DFT results

atomic C adsorbate on the Ru(10-11) slab, 1.5 C atoms/nm², most stable site by RPBE on rescaled rev-vdW-DF2 geometries (remark: the same calculation in rev-vdW-DF2 missed its lab check on pure metals) → Ead for CH4(g) → C(ad) + 2 H2(g) (Ead < 0 exothermic) 0.86 eV
clean GaP(110), reaction GaCl(g) → GaCl* (adsorption of a growth species), 1.25 nm² cell by rev-vdW-DF2//r²SCAN+rVV10 (remark: not checked against measurements) → Ead (negative if bound) -1.30 eV
atomic F adsorbate on the Ti(0001) slab, 1.9 F atoms/nm², most stable site by rev-vdW-DF2 (remark: this method missed its lab check on pure metals; magnetic, but relaxed without spin) → ΔE_ads(F) referenced to HF(g) − ½ H2(g), exothermic negative -2.92 eV
adsorbate-free AlSb(110), reaction As2(g) → As2* (adsorption of a growth species), 1.61 nm² cell by ωB97M-V//r²SCAN+rVV10 (remark: not checked against measurements) → adsorbate binding energy Eb (negative if bound) -1.33 eV
one HCl molecule on free-standing graphene with a six-atom hole (one ring) by r²SCAN+rVV10 (remark: r2SCAN+rVV10 missed its lab check on the few such cases measured; the molecule can also react with the sheet) → Ead at the equilibrium physisorption distance (negative means bound) -0.255 eV
atomic F on the Ni/Si-terminated NiSi(010) surface, axes b < a < c, 1.7 F atoms/nm², most stable site by r²SCAN+rVV10 on rescaled rev-vdW-DF2 geometries (remark: the same calculation in rev-vdW-DF2 missed its lab check on pure metals) → ΔE_ads(F) referenced to HF(g) − ½ H2(g), exothermic negative -1.74 eV
atomic Si adsorbate on the Cu(110) slab, 1.8 Si atoms/nm², most stable site by r²SCAN+rVV10 on rescaled rev-vdW-DF2 geometries (remark: the same calculation in rev-vdW-DF2 missed its lab check on pure metals) → adsorption energy of Si from solid Si, negative for exothermic adsorption -0.39 eV
atomic O on the Mo/Si-terminated tetragonal MoSi2(110) surface, 1.9 O atoms/nm², most stable site by RPBE on rescaled rev-vdW-DF2 geometries (remark: the same calculation in rev-vdW-DF2 missed its lab check on pure metals) → E_ads(O) vs. H2O(g) − H2(g) (exothermic if < 0) -0.65 eV
clean InN(000-1)-(2×2) surface with In adatoms, reaction GaH(g) → GaH* (adsorption of a growth species), 1.30 nm² cell by r²SCAN+rVV10 (remark: not checked against measurements; a bond of the slab itself opens) → adsorbate binding energy Eb (negative if bound) -4.16 eV
atomic P adsorbate on the Rh(100) slab, 1.7 P atoms/nm², most stable site by RPBE on rescaled rev-vdW-DF2 geometries (remark: the same calculation in rev-vdW-DF2 missed its lab check on pure metals) → binding energy of P to the surface with respect to gaseous PH3 minus 3/2 H2 (negative when exothermic) -2.50 eV
one HF molecule on a free-standing h-BN monolayer with a four-atom, N-centred triangular pore, each of the 6 pore-edge atoms saturated by one H by rev-vdW-DF2 on r²SCAN+rVV10 geometries (remark: r2SCAN+rVV10 missed its lab check on the few such cases measured) → Ead at the equilibrium physisorption distance (negative means bound) -0.350 eV
one Ar atom on free-standing graphene with a divacancy by HSE06-D3(BJ) on r²SCAN+rVV10 geometries (remark: r2SCAN+rVV10 missed its lab check on the few such cases measured) → Ead at the equilibrium physisorption distance (negative means bound) -0.101 eV
one Ne atom on free-standing monolayer h-BN with a 16-atom hole (four rings, fused as in pyrene) whose 10 rim atoms each carry one H, the relaxed defect's two sides differ, and one is called the upper by RPBE-D3(0) on r²SCAN+rVV10 geometries (remark: r2SCAN+rVV10 missed its lab check on the few such cases measured) → adsorption energy (in its physisorption well on the way in from above, negative if bound) -0.067 eV
atomic S on the FM Co(0001) surface, 2.1 S atoms/nm², most stable site by rev-vdW-DF2 (remark: this method missed its lab check on pure metals) → E_ads(S) vs. H2S(g) − H2(g) (exothermic if < 0) -2.08 eV
atomic B on the Ni-terminated δ-Ni2Si(100) surface, axes b < a < c, 1.9 B atoms/nm², most stable site by RPBE on rescaled rev-vdW-DF2 geometries (remark: the same calculation in rev-vdW-DF2 missed its lab check on pure metals; the clean slab may be magnetic) → binding energy of B to the surface with respect to gaseous BH3 minus 3/2 H2 (negative when exothermic) -0.22 eV
one Ne atom on a free-standing trigonal prismatic (1H) MoTe2 monolayer with one top-plane Te atom removed by rev-vdW-DF2 on r²SCAN+rVV10 geometries (remark: r2SCAN+rVV10 missed its lab check on the few such cases measured) → ΔE_ads for physisorption on the top side, negative when bound -0.054 eV